PtCu5 in C2/m
functional: PBE
Cu-site bond length averaged over the 12 nearest neighbours: 2.617 Å